- B2 nickel monoaluminide (Pm-3m), Sn_Ni, 1/16 substitution: OFR2 (remark: doubtful: it includes the strain energy of another functional's geometry) ΔE_sub 3.6 eV
- Cr6GaGe (Pm-3), Pb substituting for Ga, 1 in 4: r2SCAN+SOC (remark: doubtful: it includes the strain energy of another functional's geometry) ΔE_sub 3.1 eV
- MgPb4S5 (C2/m), Al substituting for Pb (site 1 of 2), 1 in 12: GGA-PBEsol ΔE_sub -0.2 eV
- stannite copper zinc germanium sulfide, Bi_Cu, 1/10 substitution: r²SCAN ΔE_sub 3.8 eV
- Hf₄SeS (P-6m2), Cl_S, 1/4 substitution: r²SCAN ΔE_sub 1.9 eV
- Y2Ni4AlSi3 (C222), Ge substituting for Si (4-fold site), 1 in 9: PET-MAD-S 1.6 (machine-learned potential) ΔE_sub 0.3 eV
- Co2FeSi (Fm-3m), Al substituting for Co, 1 in 16: r²SCAN ΔE_sub 1.8 eV
- stannite Cu₂ZnGeTe₄, Re_Ge, 1/5 substitution: HSE06 (remark: doubtful: it includes the strain energy of another functional's geometry) ΔE_sub 2.7 eV
- Heusler TiCo2Al (Fm-3m), Re substituting for Al, 1 in 8: GGA-PBEsol ΔE_sub 2.5 eV
- Ti₂InN (R3m), O_N, 1/7 substitution: SevenNet-0 (machine-learned potential) ΔE_sub -0.6 eV
- Sc2Pt4AlSi3 (P-4m2), Sb substituting for Si (8-fold site), 1 in 12: MS1 (remark: doubtful: it includes the strain energy of another functional's geometry) ΔE_sub 0.7 eV
- Ti6O (C2/m), B substituting for O, 1 in 4: BLYP (remark: doubtful: it includes the strain energy of another functional's geometry) ΔE_sub 5.4 eV